Simulation summary

[ωB97M-V//r²SCAN+rVV10] α-cristobalite SiO2(101) with 4.9 single silanols per nm², reaction O-Ni(C5H5)* + H2S → O-Ni(SH)* + CpH (co-reactant's ligand exchange; following O-H* + NiCp2 → O-Ni(C5H5)* + CpH; the grafted Ni is bonded to one O of the surface), 1.63 nm² cell (remark: not checked against measurements): energy of adsorption before reaction, with negative values for bound states = -0.34 eV, reaction energy from separated reactants to separated products = 0.51 eV, overall reaction energy at the best site found, separated reactants to separated products = 0.34 eV, reaction energy to the adsorbed product state, referenced to the separated reactants, before desorption = -0.05 eV, energy required to desorb the gaseous product = 0.56 eV
[rev-vdW-DF2//r²SCAN+rVV10] Si(111):F with one F per top Si, etch step (*Si)SiF3 + Br(g) → *Si• + SiBrF3(g) (Br• breaking the last Si-Si back bond; once the site has reacted with 2 F2), 1.15 nm² supercell (remark: not checked against measurements; an adsorbed atom starts beneath the surface; without the halogen atom's spin-orbit coupling): energy of adsorption before the reaction step (negative if bound) = -0.14 eV, reaction energy from the separated reactants to the separated products = -2.15 eV, reaction energy to the adsorbed products, referenced to the separated reactants, excluding desorption = -2.47 eV
[rev-vdW-DF2//r²SCAN+rVV10] clean Ge(111)-2×2 with adatoms, reaction SiF4(g) → SiF3* + F* (dissociative adsorption; SiF3 goes to the Ge rest atom and F to the Ge adatom) at an adatom and the nearest rest atom (bare Ge and bare Ge), 1.66 nm² cell (remark: not checked against measurements): energy of adsorption before reaction, with negative values for bound states = -0.20 eV, energy change on going from the separated reactants to the product = 0.12 eV
[r²SCAN+rVV10] β-Si3N4(0001) terminated with 6.0 NH2 and 6.0 NH groups per nm², reaction Ga-N-H* + AlMe3 → Ga-N-AlMe2* + CH4 (next cycle's ligand exchange; following N-H* + GaMe3 → N-GaMe2* + CH4 and then N-GaMe2* + NH3 → N-GaMe(NH2)* + CH4 and then N-GaMe(NH2)* + NH3 → N-Ga(NH2)2* + CH4; the grafted Ga is bonded to one N and one NH2 of the surface), cell area 1.50 nm² (remark: not checked against measurements): energy change on reactant adsorption (adsorbed minus separated) = -1.86 eV, reaction energy from separated reactants to separated products = -1.30 eV, reaction energy ΔE at the best site sampled, with reactants and products at infinite separation = -2.06 eV, ΔE_rxn from separated reactants to products still adsorbed on the surface = -1.43 eV, ΔE_des (gaseous product) = 0.13 eV